Simulation summary

At the r2SCAN+rVV10//rev-vdW-DF2 level, the elementary step CHC(O)CH2O* + O* → CHC(O)CHO* + OH* on Cu(111) (remark: not checked against measurements) shows a reaction energy relative to isolated adsorbed species, without coadsorbate interactions of -0.07 eV.

At the r2SCAN+rVV10//rev-vdW-DF2 level, the elementary step NH2N* + * → NHN* + H* on Ru(0001) (remark: not checked against measurements) shows a reaction energy relative to isolated adsorbed species, without coadsorbate interactions of -0.02 eV.

At the RPBE//rev-vdW-DF2 level, the reaction SiBr2CH3* → CH3* + SiBr2* on Si-terminated tetragonal MoSi2(112) (remark: not checked against measurements) shows a reaction energy relative to isolated adsorbed species, without coadsorbate interactions of -0.01 eV.

According to r2SCAN+rVV10//rev-vdW-DF2, the elementary step AlHBr2* + * → AlBr2* + H* on W(110) (remark: this method puts whole depositions too far uphill; a bond is so stretched that an adsorbate may be little more than its pieces) has a reaction energy relative to isolated adsorbed species, without coadsorbate interactions of -0.53 eV.